Simulation summary

| compound | space group | case | theory | remark | result |
|---|---|---|---|---|---|
| bare W(110) | - | Si atom (in H7NSi3; bonded to 2 H and N, and to 2 W of the surface; Si-N 1.82 Å, Si-surface W 2.53 to 2.65 Å) of reacted trisilylamine (split into H8NSi3 (on W) and H (on W)), coverage 0.88 per nm² | r²SCAN on r²SCAN+rVV10 geometries | other products may be lower | ground-state QTAIM charge of Si 1.94 e; Bader charge on core-ionised Si, counting the hole's positive charge 1.02 e; ΔN_Bader of the adsorbate (core-hole state minus ground state, overestimates charge transfer) 1.25 |
| the reaction SiF2I2* → SiFI2* + F* on Si-terminated NbSi2(10-12) | - | - | RPBE//rev-vdW-DF2 | a lower path, on which other bonds change too, may exist; DFT didn't follow the whole path; the reactant is unbound in this method, so this means little | activation energy (E_a) relative to the adsorbed reactant state 0.71 eV |
| the reaction BH2N(C(CH3)(NCH3))(CH3)* → Me-amd* + BH2* on Cu(111) | - | Me-amd: N,N'-dimethylacetamidinate | rev-vdW-DF2 | this method missed its lab check | activation energy (E_a) relative to the adsorbed reactant state 1.13 eV; E_TS − E(gas-phase reactant) -0.04 eV |
| m-HfO₂ | - | strontium replacing hafnium (SrHf), spin-polarized, total moment 1 μB at charge state +1 and 0 μB at charge state 0, not the lowest-energy structure but a metastable one at charge state 0 | HISS | the host also self-traps holes; such barriers missed their lab check, and real ones can be far lower | hole capture barrier E_b (classical, CCD, initial charge state q = 0) 0.01 eV; Marcus hole-capture barrier, q = 0 0.02 eV |
| one Ni adatom on free-standing monolayer 1H-MoS₂ with two S vacancies, one per face at the closest possible separation, under 2% biaxial tensile strain | - | - | HSE06+rVV10 on r²SCAN+rVV10 geometries | the same calculation in r2SCAN+rVV10 missed its lab check; the top is a crossing of two electronic states | saddle-point energy for permeation relative to the free atom -2.12 eV; energy at the through-sheet saddle point with respect to an adatom on the defect-free sheet 0.26 eV |
| CuAu-ordered Ga₀.₅Al₀.₅As | - | yttrium replacing aluminum (YAl), ordered alloy | HSE06 | - | only stable charge state 0.00 e |
| aniline adsorbed on bare Si(100), with buckled dimers (p(2×2)) | - | molecular adsorption, coverage 0.85 nm⁻² | r²SCAN+rVV10 | - | sum of the net atomic Bader charges over the adsorbate -1.24 e; adsorption-induced vacuum level shift -1.13 eV |
| uncovered (110) face of molybdenum | - | N atom (in C8H24N4Ta; bonded to 2 C and Ta, and to Mo of the surface; one of 3 alike) of the adsorbed product of the step Ta(NMe2)5 → Ta(NMe2)4* + NMe2*, surface coverage 0.89 nm⁻² | RPBE ΔSCF on r²SCAN+rVV10 geometries | not checked against measurements; the product may have lower forms | N 1s core-level shift (CLS) referenced to the average of the distinct N sites bonded to 2 C and Ta in a free Ta(NMe2)5 molecule, with the adsorbate-free substrate's work function added 0.83 eV |
| tetragonal (P42/nmc) ZrO₂ doped with 12.5 cation% Si clustered on neighboring cation sites | - | variable-cell relaxation to zero stress, Zr₂₈Si₄O₆₄ supercell | HSE06 | not checked against measurements; the tetragonal cell is distorted, and is tetragonal only on average | smallest pseudocubic lattice constant 5.039 angstrom; intermediate edge length of the pseudocubic cell 5.062 angstrom; longest cell edge in the pseudocubic setting 5.181 angstrom |
| C diffusion toward the bulk at the Ru(101̄0) surface | - | 1.4 C nm⁻², initial state: lowest-energy site ≤ 2.15 Å deep, final state: lowest-energy site 2.15–4.3 Å deep | RPBE + harmonic transition-state theory on rescaled rev-vdW-DF2 geometries and vibrations | - | log₁₀(k/s⁻¹) at 200 °C -8.8; log₁₀(k/s⁻¹) at 300 °C -5.0; log₁₀(k/s⁻¹) at 400 °C -2.4 |
| (0001) LaF₃ | - | reaction La* + F* + CH4(g) → La(CH3)* + HF(g) at a top La atom (originally bonded to 9 F), 1.33 nm² surface cell | HSE06-D3(BJ)//r²SCAN+rVV10 | not checked against measurements | energy change on ligand uptake 2.88 eV |
| methylated a-SiO₂ slab modeling SiOCH, bearing 2.8 Si-CH₃ groups and 1.4 OH groups per nm² | - | reaction OH* + Si(OH)(OtBu)3 → C12H27O4Si* + H2O (Si(OH)(OtBu)3 = tris(tert-butoxy)(hydroxy)silane), 1.45 nm² supercell | r²SCAN+rVV10 | not checked against measurements; one patch of a glass that a learned potential made; the slab may have a lower form | ΔE_r for forming the adsorbed products from the non-interacting reactants -0.90 eV; reaction energy from the separated reactants to the separated products -0.56 eV; ΔE, separated reactants → separated products, annealed surface -0.67 eV; by-product desorption energy 0.34 eV |
| the gas-phase dissociative ionization e⁻ + Zr(OiPr)2 → Zr(OiPr)⁺ + OiPr + 2 e⁻ | - | - | ωB97M-V//ωB97X-D3(BJ) | not checked against measurements; a ground state's spin is unsure; spin-contaminated | minimum energy thermochemically required for the reaction at 0 K 10.84 eV |
| Ni₅Al₃ | Cmmm | random vacancies on the Ni sublattice, Ni-site fraction 10%, overall site fraction 6.2/100 | r²SCAN on PBEsol geometries | a cell changed shape, which a film might not allow | density of states at the Fermi level 0.47 states/(eV atom) |
| aqueous [Ni(NO₃)₃(H₂O)₃]⁻ ion | - | octahedral, triplet, ligand bound by 3 O; ligand, in any protonation state: nitrate | ωB97M-V/SMD//B3LYP-D4 with no outer waters | - | Ni partial atomic charge (IAO) 1.39 e; mean intrinsic atomic orbital (IAO) charge per NO₃ ligand -0.84 e; mean IAO partial charge on the H₂O ligands 0.04 e; q_IAO(most positive H) 0.429 e; unpaired spin population on the Ni atom 1.77 |
| gas-phase reaction e + BH(NH₂) → NH₂⁺ + BH + 2e | - | - | B2GP-PLYP-D3(BJ)//ωB97X-D3(BJ) | not checked against measurements | minimum energy thermochemically required for the reaction at 0 K 16.20 eV |
| amorphous InGaZnO₄ generated with a cooling rate of 3 K/ps | - | O atom (bonded to 2 Ga and 1 Zn; 3.72 Å from the defect) at an O vacancy holding two H (charge +2; as one H on metal and a hydroxyl; the missing O was bonded to 2 In, 1 Ga and 1 Zn; nearest metals Ga at 1.9 Å, Zn at 2.1 Å, In at 2.3 Å, In at 2.5 Å and Zn at 3.3 Å) | LAK on r²SCAN geometries | such values missed their lab check; a learned potential made the glass; the sign means little, as η is near 1 | ¹⁷O QCC (C_Q) 2.94 MHz |
| slab model of the tetragonal Hf₀.₅Zr₀.₅O₂ (110) surface (P42/nmc, free-standing, 12 cation layers) | - | hkl relative to a 3.6 Å × 3.6 Å × 5.2 Å cell, alternating Hf and Zr cation planes, unpassivated | r²SCAN+rVV10 | not checked against measurements; it may have no barrier to the lower form; only metastable | average metal–oxygen bond distance for O bonded to 2 cations on the side with the lower vacuum level 2.03 angstrom; average Bader charge of O bonded to 2 cations at the surface with the lower vacuum level -1.27 e; average metal–oxygen bond distance for O bonded to 3 cations on the side with the lower vacuum level 2.07 angstrom; average Bader charge of O bonded to 3 cations at the surface with the lower vacuum level -1.30 e; average metal–oxygen bond distance for O bonded to 4 cations on the side with the lower vacuum level 2.24 angstrom; average Bader charge of O bonded to 4 cations at the surface with the lower vacuum level -1.36 e |
| 4H-SiC | - | titanium in an interstitial position (Tiᵢ), 4H polytype, charge +3, spin 1/2, about Cs symmetry, nucleus: Ti with 6 C at 1.96 to 2.42 Å and 6 Si at 2.23 to 2.54 Å, part of the defect and with the most spin | DD-PBE0 on HSE06 geometries | transition-metal guests' couplings missed their lab check; the orbital term is left out, and may be large | dipolar hyperfine constant T for ⁴⁷Ti (A∥ = a_iso + 2T) 9.39 MHz |
| Cl at the Σ11 (113)[11̄0] symmetric tilt grain boundary in fcc Rh | - | solute in place of Rh, solute density per area 1.19 nm⁻² | r²SCAN + Landauer transport | this method missed its lab check on pure metals' clean boundaries; may not be converged | solute-induced increase in specific grain boundary resistance 0.049 fΩ m²; resistance–area product (RA) 0.243 fΩ m²; R̄ 36.5 %; Landauer conductance per unit area 1.500 ×10¹⁵ S/m² |
| amorphous mixed oxide of indium, gallium and zinc in the atomic proportions 3:1:2 | - | In atom (bonded to 6 O; 2.77 Å from the defect) at interstitial H (charge -1; as a hydroxyl; nearest metals In at 2.3 Å, In at 2.4 Å, In at 2.4 Å, In at 2.8 Å and In at 2.9 Å) | r2SCAN | such values missed their lab check, which had only other elements; a learned potential made the glass; it may ionize in a larger cell; metals trap two of the electrons, and in HSE06 such forms are almost never as stable as charge +1 | C_Q (e²qQ/h) of ¹¹⁵In -166 MHz; EFG asymmetry parameter η 0.86 |
| cyclo[CH₂CH₂CH₂CHCH]/PtSi(011), Si-terminated (axes b < a < c) | - | - | optB88-vdW//rev-vdW-DF2 | the same calculation in rev-vdW-DF2 missed its lab check on binding energies | harmonic free energy of adsorption at 10 Pa and 200 °C -0.45 eV; harmonic free energy of adsorption at 10 Pa and 300 °C -0.16 eV; harmonic free energy of adsorption at 10 Pa and 400 °C 0.12 eV |
| MFM capacitor at 0 V (ferroelectric: tetragonal P4mm PbTiO₃ (001), both electrodes: Pt (001)) | - | 17 cation planes thick, ending in TiO2, fcc Pt strained to fit the film, abrupt single-domain model, with Nb in place of all the outermost cations at its top interface | TASK on r²SCAN+rVV10 geometries | not checked against measurements | average electron barrier of the two contacts, poled up minus poled down 0.42 eV |
| the reaction Al(CH3)2Cl* + IrF6* → Al(CH3)2ClF* + IrF5* on Al/Ir-terminated IrAl(110) | - | - | harmonic transition-state theory on RPBE//rev-vdW-DF2 | the surface itself rearranges; further bonds break past the saddle | log₁₀(k_1/s⁻¹), forward step, per site with θ = 1 for each adsorbed reactant, T = 200 °C 10.1; log₁₀(k_1/s⁻¹), forward step, per site with θ = 1 for each adsorbed reactant, T = 300 °C 10.5; log₁₀(k_1/s⁻¹), forward step, per site with θ = 1 for each adsorbed reactant, T = 400 °C 10.9 |